DFT results

With TASK on r2SCAN geometries, we obtain for the F-43m SiGe host with aluminum incorporated at 3.7% of the germanium lattice positions (8.7×10²⁰ cm⁻³) (ordered alloy phase, periodic dopants in the neutral charge state, undoped r2SCAN lattice vectors, spin-orbit effects omitted) (remark: not checked against measurements) a Fermi level depth below the valence band maximum (undoped host, rigid-band approximation, same hole concentration) of 0.364 eV and a Fermi-level density of states N(E_F) for the same number of holes in rigid host bands of 3.9e+21 per eV per cm³.
With PBEsol, we obtain for antipolar orthorhombic (Pbca) ZrO2 with Ce on 6.25% of the cation sites (clamped to the polar phase's (111) plane at -3% biaxial strain, in its own lowest orientation, one quasi-random Zr30Ce2O64 cell) (remark: not checked against measurements) a shortest axis of the pseudocubic unit cell of 5.008 Å, a length of the middle pseudocubic axis of 5.044 Å and a longest pseudocubic lattice parameter of 5.203 Å.
With LAK on r2SCAN geometries, we obtain for an O atom (neighbours Ga at 1.86 Å (which has 4 O), Zn at 1.89 Å (5 O), Ga at 1.92 Å (3 O), Zn at 2.41 Å (5 O); 2.72 Å from the defect) at an O vacancy (charge +1; the missing O was bonded to 2 Ga and 1 Zn; nearest metals Ga at 1.6 Å, Zn at 2.6 Å, Ga at 2.7 Å, Ga at 2.9 Å and Ga at 3.1 Å) in In-Ga-Zn oxide (amorphous, 1:2:1 metal atomic ratio) (remark: not checked against measurements; a learned potential made the glass; this form is never the stable one in HSE06) a ¹⁷O Fermi contact term of -76.4 MHz, a ¹⁷O hyperfine principal value (smallest in magnitude) of -65.6 MHz, an intermediate-magnitude principal value of the ¹⁷O hyperfine tensor of -65.8 MHz and a largest-magnitude ¹⁷O A-tensor principal component of -98.0 MHz.
Calculations on SnO2 (space group P42/mnm) with 3.12% of the Sn atoms replaced by Ce (8.6×10²⁰ cm⁻³) (periodically doped with neutral impurities, r2SCAN cell parameters from before doping, excluding SOC) with LAK on r2SCAN geometries (remark: not checked against measurements) yield a number of mobile carriers per dopant in the bands of the host of 0.00.
Calculations on an Al vacancy (V_Al) in rhombohedral lanthanum aluminium oxide (R-3c, rhombohedral) (ground-state configuration in each charge state) with DD-r2SCAN (remark: rough, as the host's stress is far from linear; not checked against measurements) yield a lowest principal value of the elastic dipole tensor for q = -3, E_F = E_VBM (positive = expansive) of 11.8 eV, an elastic dipole P_mid (intermediate eigenvalue, positive for outward expansion of the crystal), charge -3, E_F = VBM of 11.8 eV and a largest principal value of the elastic dipole tensor in charge state -3 with the Fermi level at the VBM (positive for lattice expansion) of 13.3 eV.
Calculations on the reaction Hf* + Htfac(g) → Hf(tfac)* + H* (on O) (tfac = trifluoroacetylacetonate) at a top Hf atom (originally bonded to 5 O) on amorphous HfO2 at zero adsorbate coverage (lateral cell area of 1.19 nm²) with HSE06-D3(BJ)//r2SCAN+rVV10 (remark: not checked against measurements; one patch of a glass that a learned potential made) yield a ΔE_rxn for the ligand-uptake step of -3.29 eV.
With r2SCAN-D4//ωB97X-D3(BJ), we obtain for the gas-phase dissociative ionization e⁻ + OsMe2 → OsMe + CH3⁺ + 2 e⁻ (remark: not checked against measurements) a thermodynamic threshold (T = 0 K) of 12.86 eV.
With LAK on r2SCAN geometries, we obtain for an In atom (neighbours O at 2.12, 2.25, 2.26 and 2.38 Å; nearest metal Zn at 2.96 Å; 2.42 Å from the defect) with the most spin in its sphere at an O vacancy holding one H (charge 0; as H on metal; the missing O was bonded to 2 In and 2 Zn; nearest metals In at 2.1 Å, Zn at 2.4 Å, In at 2.4 Å, Zn at 2.6 Å and Ga at 4.1 Å) in reduced-density amorphous InGaZnO4 (ρ = 5.24 g cm⁻³) (remark: a learned potential made the glass; this form is never the stable one in HSE06) a site-projected s spin magnetisation (PAW sphere) of 0.181 electrons, a p spin population ρ_p inside the atom's PAW sphere of 0.080 electrons and a d-orbital spin population in the atom's PAW sphere of -0.002 electrons.
With LDA on rescaled PBEsol geometries, we obtain for the (3 -1 1)-oriented surface of elemental rhodium (Fm-3m, cubic) (miscut from (100), without reconstruction) (remark: not checked against measurements) an E_surf of 3.12 J/m2.
With PBEsol, we obtain for perovskite SrTiO3 with 1 Y for Sr and 1 Al for Ti in 8 formula units (one quasi-random cell, stress-free, space group P1, pseudocubic axes a ≤ b ≤ c, single domain at 0 K and fixed strain) (remark: the same calculation in r2SCAN+rVV10 missed its lab check; the cell is polar, so this may be a frozen ferroelectric's response; omits the quantum motion that keeps real SrTiO3 non-polar) an average static dielectric constant of 126, a zero-frequency relative permittivity along a of 185, a static dielectric constant along b of 107 and a static relative permittivity along the c axis of 86.2.
With HSE06, we obtain for H adatom on free-standing monolayer SnO (remark: not checked against measurements) a formation enthalpy of the neutral defect with respect to H2(g) of 1.22 eV.
With CCSD(T)//ωB97X-D3(BJ), we obtain for the gas-phase dissociative ionization e⁻ + SnMe(CF3) → SnMe⁺ + CF3 + 2 e⁻ (remark: not checked against measurements) a thermodynamic threshold (T = 0 K) of 9.28 eV.